Calculated properties

## OH-terminated m-HfO2(-111) (terminal OH: 2.3 nm⁻², bridging OH: 2.3 nm⁻²), surface Hf atom (bonded to 6 O, and to Cl of the adsorbate; 1.9 Å below the adsorbate-free surface's top heavy atom; one of 2 alike) beside reacted PCl3 (split into Cl2P (on Hf and O) and Cl (on Hf)), at a coverage of 0.76/nm²
r2SCAN on r2SCAN+rVV10 geometries results
remark: other products may be lower
ground-state Bader charge of Hf: 2.63 e
net Bader charge of the core-ionized hafnium atom, core-hole charge included: 2.77 e